First-principles data

Formula; Case; Theory; Remark; Arrhenius-form activation energy for release of the gaseous product from the surface at 250 °C [eV]; log10 k in s⁻¹ for the product desorption step at 250 °C
amorphous SiO2 with 4.1 OH per nm²; "reaction [C2H3O2]* + Ru(dmbd)(CO)3 → [C2H3O2]Ru(dmbd)(CO)2* + CO (Ru(dmbd)(CO)3 = tricarbonyl(2,3-dimethylbutadiene)ruthenium) at a full inhibitor layer of acetic acid (bound by AcOH + OH* → C2H3O2* + H2O; 3.4 per nm²), 1.45 nm² cell, gas at 10 Pa"; transition-state theory on optB88-vdW//r2SCAN+rVV10; "not checked against measurements; one patch of a glass that a learned potential made; the slab has a lower form; with estimated vibrations"; 0.23; 10.4